Within r²SCAN+rVV10, a gain peak (mostly the O-H stretch of hydrogen-bonded OH bonded to Si) in the infrared difference spectrum (after less before, reacting groups only, field normal to the surface, 20 cm-1 line width) of the step O-H* + O-Ru(C5H5)* → (O)2Ru* + CpH (earlier: RuCp2 binds at O-H and loses Cp as CpH) on amorphous SiO2 with 4.1 OH/nm² (1.5 nm² surface cell) (remark: not checked against measurements; one small patch, and a learned potential made the glass; the product may have lower forms) is found to have an IR intensity gain per cell, expressed as a single line of equal peak height of 2.0 km/mol.